DFT results

monoclinic Gd₂AgPtAl₈Ge₄ (C2/m); PBEsol; density of states within about 0.4 eV of the Fermi energy 0.514 states/eV per atom; degree of spin polarisation around EF -55.41 %; largest on-site spin moment 6.953 μ_B
orthorhombic RuPtAl (Cmcm); MACE-MPA-0 (machine-learned potential); V/N 14 A^3/atom